DFT results

crystal & symmetry & method & result & experimental value \\
\hline
monoclinic Ti4C3 & #12 & r²SCAN & ρ 4.68 g/cm³; formation energy with respect to competing phases 116 meV per atom; cohesive energy 6.76 eV per atom; total density of states (TDOS) at EF 0.37 per eV per atom & - \\
Nb3SeS3 & P21/m & r²SCAN & ρ 5.40 g/cm³; formation energy with respect to competing phases -3 meV per atom; cohesive energy 5.62 eV per atom; total density of states (TDOS) at EF 0.43 per eV per atom & - \\
orthorhombic LaO(O2) & #63 & r²SCAN & ρ 5.76 g/cm³; formation energy with respect to competing phases 59 meV per atom; cohesive energy 5.42 eV per atom & - \\
tetragonal ScTi2Al5 & #139 & r²SCAN & ρ 3.44 g/cm³; formation energy with respect to competing phases 22 meV per atom; cohesive energy 4.38 eV per atom; total density of states (TDOS) at EF 0.54 per eV per atom & - \\
tetragonal Pd5InSe & #123 & r²SCAN & ρ 10.41 g/cm³; formation energy with respect to competing phases 1 meV per atom; cohesive energy 4.04 eV per atom; total density of states (TDOS) at EF 0.46 per eV per atom & - \\
tetragonal calcium trisulfide & #113 & r²SCAN & ρ 2.75 g/cm³; formation energy with respect to competing phases 153 meV per atom; cohesive energy 3.81 eV per atom & - \\
monoclinic LiH9C5O2 & #14 & r2SCAN+rVV10 & ρ 1.25 g/cm³; formation energy with respect to competing phases 51 meV per atom; cohesive energy 4.49 eV per atom & - \\
orthorhombic IrSbS & #29 & r2SCAN+rVV10 & ρ 10.36 g/cm³; formation energy with respect to competing phases -117 meV per atom; cohesive energy 5.09 eV per atom & IrSbS (pyrite type, P213): density 10.45 g/cm³ (298 K, ordered, X-ray density) \\